Calculated properties

Formula  Space group  System  Method  Remark  Result
Fe1 Ge1 Mn1 N1 V1  Fmmm, #69  -  v2-sregTM  -  near-Fermi-level density of states (DOS, window half-width ≈ 0.4 eV) 0.847 states/eV per atom; near-E<sub>F</sub> spin polarization -17.15 %; largest on-site spin moment 2.516 μB
Ti6CN3  P21/m  (100) surface, 8.0 Å film  HSE  doubtful: it includes the strain energy of another functional's geometry  specific surface energy 2.61 J/m^2
As1 Cu1 O1 Pd1  P4/nmm, #129  (100) face, 7.8 Å film  vdW-DF3-opt1  -  near-Fermi-level density of states (DOS, window half-width ≈ 0.2 eV) 0.477 states/eV per atom
As1 Au3 Mg4  R-3m, #166  Ag<sub>Au</sub> (14-fold site), 1 in 12  GGA-PBEsol  -  near-Fermi-level density of states (DOS, window half-width ≈ 0.4 eV) 0.279 states/eV per atom
Al3 In3 P5 Sb1  P3m1, #156  Pb<sub>Al</sub> (site 2 of 3), 1 in 12  r2SCAN-L  doubtful: it includes the strain energy of another functional's geometry  substitutional energy 1.60 eV
Au1 Pd5  C2/m, #12  -  GGA-PBEsol  -  near-Fermi-level density of states (DOS, window half-width ≈ 0.4 eV) 1.562 states/eV per atom
δ′-Ti<sub>2</sub>N  -  Ge<sub>Ti</sub>, 1 in 20  SevenNet-0 (machine-learned potential)  -  substitutional energy 2.18 eV
L10 CoPt  -  Bi<sub>Co</sub>, 1 in 16  GGA-PBEsol  -  substitutional energy 1.32 eV
Ti7Ni3  P63mc  -  EAM (force field)  -  elastic modulus C<sub>44</sub> 23.88 GPa; Poisson's ratio (Hill) 0.410; speed of sound (longitudinal, polycrystalline) 5.110 km/s; v<sub>t</sub> (polycrystal) 1.996 km/s; elastic-constant Debye temperature T<sub>D</sub> 267.1 K
Cd1 In1 Sb1 Se1  R3m, #160  (11-20) face, 11.2 Å film  HSE  -  VBM depth below vacuum 5.36 eV
ZrSn2PtSe8  C2  sheet, 2 layers  DFT-LDA  -  VBM depth below vacuum 6.06 eV
Cr3 Cu1 Te8 Ti1  R3m, #160  -  vdW-DF-C09  -  total magnetic moment per atom 0.62 μ_B/atom
Nb1 O5 Ta1  Cc, #9  Re<sub>Ta</sub>, 1 in 4  PET-OMat-S (machine-learned potential)  -  substitutional energy 5.29 eV
ordered Hf<sub>0.6</sub>Ti<sub>0.4</sub>C  Immm, #71  V<sub>Hf</sub> (q = 0) (site 2 of 2), 30-atom cell, from the pure elements  PET-OMAD-S (machine-learned potential)  -  defect formation energy 9.68 eV
Ga1 Ge1 Sb1 Se1  -  Au<sub>Ge</sub> in a sheet, 1 in 9  r²SCAN  doubtful  work function Φ 4.92 eV
Cs2 S1 Te2 Zn2  C2/m, #12  (110) face, 8.2 Å film  GGA-PBEsol  -  specific surface energy 0.21 J/m^2